Computed values

At the HSE06 ΔSCF on r2SCAN geometries level, the Nb-Mg pair (NbHf–MgHf) in monoclinic HfO$_2$ (charge -1, atom: O with 1 Nb at 1.87 Å, 1 Hf at 2.08 Å and 1 Mg at 2.27 Å, 1.9 Å from the defect) (remark: such values missed their lab check) shows an O 1s core-level shift relative to the same site in the perfect crystal of -0.08 eV and an O 1s core-level binding energy shift relative to the average over O sites in the perfect crystal of -0.34 eV.